First-principles data

r2SCAN+U predicts that BiFeB2O6 (space group R-3, rhombohedral) (evaluated at temperature T = 600 K) has an a-axis lattice thermal conductivity of 2.9 W/m·K, a lattice thermal conductivity along the b axis of 2.9 W/m·K and a lattice thermal conductivity along the c axis of 2.3 W/m·K.